formula	system	functional	remark	initial-state O 1s core-level binding energy shift relative to the O average in the defect-free film [eV]	O 1s BE shift (initial state only, same atom, defective minus pristine) [eV]
low-density amorphous structure of InGaZnO4 at 5.53 grams per cubic centimetre	O atom (bonded to 1 In and 3 Zn; 2.92 Å from the defect) at an O vacancy (charge +2; the missing O was bonded to 1 In, 1 Ga and 1 Zn; nearest metals Zn at 2.4 Å, In at 2.5 Å, Ga at 2.7 Å, Zn at 3.0 Å and In at 3.2 Å)	DFT (r2SCAN)	not checked against measurements; a learned potential made the glass; without the cell's charged background, about 0.2 eV higher per unit of positive charge; with the core hole its sign may differ	0.32	0.36